Simulation summary

Rb2AuCuSe2 (C2/m), ε = +2% along [001], all other strain components zero by r2SCAN => εs 7.5
CaZn2O3 (P31m) by PBEsol => εs 9.6
NaYRuH6 (F-43m) by PBEsol => εs 12.2
SrAl4O7 (C2/c), -2% uniaxial strain along [010] by PBEsol => εs 7.9
BeMgCd2Te4 (P-42m), -0.8% isotropic strain within the (001) plane by PBEsol => εs 10.2
NaTlInNbTe4 (I222) by PBEsol (remark: doubtful) => εs 29.1
KCdYF6 (P312) by PBEsol => εs 6.2
LiNbO3-type MgTiO3 (R3c), +2% biaxial strain in the (10-10) plane, other dimensions held by r2SCAN => εs 21.9; vs experiment: unstrained MgTiO3 (R-3): static permittivity 17 (ceramic, at 5 GHz)